Calculated properties

monoclinic Al1 Sc1 Te3 (P21/m) by r2SCAN -> mean distance from the Sc site to its 6 nearest neighbours 2.975 Å